DFT results

[DFT (r2SCAN)] Cu in hcp Ru at the symmetric tilt grain boundary with boundary plane (11-22) and rotation axis [1-100], most stable site, one solute atom per 0.95 nm²: shortest Cu-Ru distance from the solute = 2.52 angstrom, Bader charge on the Cu solute atom = 0.05 e, volume of the Voronoi polyhedron around the Cu solute = 13.8 Å3